Task: estimate the LC-ωPBE-D3(BJ)/SMD//B3LYP-D4 with no outer waters result for the aqueous conversion of [Ti(HCO3)(OH)3(H2O)2] (distorted octahedral, singlet, ligand bound by 1 O, protonated at O) to [TiO(HCO3)(OH)(H2O)2] (square pyramidal, singlet, ligand bound by 1 O, protonated at O) (balanced by liquid water; ligand, in any protonation state: carbonate) (remark: not checked against measurements).
Answer: standard Gibbs energy change at 25 °C 2.3 kJ/mol